Crystal	Space group	System	Method	Remark	Result	experiment
Bi₂ZnSrCs₂	P4̄m2	-	HSE	-	calculated smallest direct gap 0.661 eV; hole mass (harmonic mean over directions) 0.522 m_e	-
CdNaCsS₂	P3m1	-	MS2	-	calculated smallest direct gap 1.569 eV	-
ordered Cd₀.₂₅Mg₀.₇₅Se₀.₂₅Te₀.₇₅	P3m1	-	LDA	-	calculated smallest direct gap 1.142 eV	-
RhAsTe	P2₁3	-	LDA	-	calculated smallest direct gap 0.871 eV	-
ordered CdS₀.₂Te₀.₈	R3m	-1.6% uniaxial deformation along [11̄00]	GGA-PBEsol	-	calculated smallest direct gap 0.194 eV	-
In₅N₂P₂As	Imm2	-	r²SCAN+D4	doubtful: the gap is so narrow that the bands may be crossed or inverted	calculated smallest direct gap 0.031 eV	-
LiMg2AlTe4	I-42m	at 1.5 GPa	DD-RSH-CAM	-	calculated smallest direct gap 3.662 eV	-
ordered In₀.₅Al₀.₅N	P4̄m2	pressure: 3 GPa	HSE06@PBE	-	calculated smallest direct gap 2.348 eV	In0.5Al0.5N (alloy, wurtzite, P63mc): optical gap = 2.56 eV (film, sputtered on sapphire, degenerate n-type 10^20-10^21 cm-3, Burstein-Moss shifted)
YRbTe₂	R3̄m	constrained to the RbScTe₂ lattice	GGA-PBEsol	-	calculated smallest direct gap 1.563 eV	-
ordered Cs₀.₅Rb₂.₅AuBr₂	C2/m	under biaxial strain of -1.5% in the (001) plane, other dimensions fixed	DSH+SOC	-	calculated smallest direct gap 4.734 eV	-
ordered Al₀.₈Ga₀.₂N	Immm	ε_biax = -1.2% in the (001) plane	revPBE0+SOC	-	calculated smallest direct gap 5.622 eV	-
MgNaTeI	P3m1	-	r²SCAN	-	calculated smallest direct gap 3.275 eV	-
2H-AlCuO₂	-	pressure: 8 GPa	HSE	-	calculated smallest direct gap 4.049 eV	-
LuCsS₂O₈	P3̄m1	-	LDA	-	calculated smallest direct gap 5.513 eV	-
ordered Cd₀.₄Hg₀.₆S₀.₆Se₀.₄	Imm2	ε_biax = +2.4% in the (001) plane	HSE12s	-	calculated smallest direct gap 0.767 eV; energy relative to the unstrained cell 4.564 meV/atom; mean in-plane stress, positive in tension 1.117 GPa	-
Sc2InGaN4	R3m	-	CAM-B3LYP	-	calculated smallest direct gap 5.949 eV	-
RhKCs₂Cl₆	Fm3̄m	-	HSE	-	calculated smallest direct gap 3.447 eV	-
IrAgS₂	P3̄m1	constrained to the NaIrS₂ lattice	HSE	-	calculated smallest direct gap 1.625 eV	-
AgCu₃Cl₄	I4̄2m	ε_biax = -0.8% in the (001) plane	r²SCAN	-	calculated smallest direct gap 0.770 eV	-
K2Mg3PbP4	C222	-	optB88-vdW	-	calculated smallest direct gap 0.638 eV	-
CsSn2F5	I4/mmm	on the lattice of CsPb2F5	r²SCAN	-	calculated smallest direct gap 3.381 eV	-
ordered SnSe₀.₅S₁.₅	R3̄m	ε_biax = -1.2% in the (0001) plane	mBJ	-	calculated smallest direct gap 1.575 eV	-
Sn₂HfS₆	R3̄	-	GW (G₀W₀@r²SCAN)	-	calculated smallest direct gap 2.134 eV	-
BiSbOS₂	Ima2	-	HSE	-	calculated smallest direct gap 1.941 eV; hole mass (harmonic mean over directions) 0.439 m_e	-